DFT results

SnSi2O6 (C222) by MS2 => computed smallest direct gap 3.651 eV